[PET-OMat-S (machine-learned potential)] Cr3Fe3GaBi (Pm), -4.5% uniaxial strain along [100]: mean atomic volume = 13.8 Å3/atom
[PBE] Ni9BaAs5 (P63/mmc): unit-cell parameter a = 6.750 angstrom, c-axis lattice parameter = 11.30 angstrom
[WC] CoAgAl2 (P4/mmm): mean atomic volume = 13.8 Å3/atom
[GFN1-xTB (tight binding)] ordered MoSe0.5S1.5, ultrathin sheet, +1.6% uniaxial strain along the shortest lattice vector: effective mass of electrons = 0.54 m_e
[PBE] Ta2LiAgO6 (R3), in the NaLiTa2O6 lattice (remark: doubtful): mh* (harmonic average over directions) = 1.945 m_e
[SCAN] CrBO3 (R-3c): net magnetization = 0.60 μB/atom
[SevenNet-0+D3(BJ) (machine-learned potential)] orthorhombic Ca2Si, under uniaxial strain of -3% in the [010] direction, other dimensions fixed (remark: without LO-TO splitting): highest optical phonon frequency at Γ = 268 cm^-1
[PBEsol] PtMnAs (F-43m): net magnetization = 1.34 μB/atom
[PBEsol] NbTaHfSi3 (I4mm): mean atomic volume = 17.2 Å3/atom
[RPBE] ZnAuNaO2 (I4mm), pressure: 7.5 GPa: computed energy gap = 0.00 eV
[LDA] Au2HgSn (P-6m2), at 0.5 GPa: density of electronic states g(E) within roughly 0.4 eV on either side of the Fermi level = 0.354 states/eV per atom
[PBE+U] LiVNbO4 (P4322): computed gap between occupied and unoccupied bands at the sampled k-points (may overestimate the band gap, reported as 0 below 0.1 eV) = 1.84 eV
[LDA] Ga2InAsSb2 (I-4m2), +1% uniaxial strain parallel to [100]: E(ε) − E(0) = 0.644 meV per atom, uniaxial stress (tension positive) = 0.767 GPa
[WC] CuAuO2 (R-3m): density of electronic states g(E) within roughly 0.2 eV on either side of the Fermi level = 0.471 states/eV per atom, Fermi velocity averaged over the Fermi surface = 3.339 10⁵ m/s
[TPSS] RuWNb2O8 (Cmm2) (remark: doubtful: it includes the strain energy of another functional's geometry): formation energy from the elements = -2.03 eV per atom
[HSEsol] ordered Hf0.25Zr0.25Ti0.5O2 (Pmmm), -2% (001) biaxial strain: computed energy gap = 3.38 eV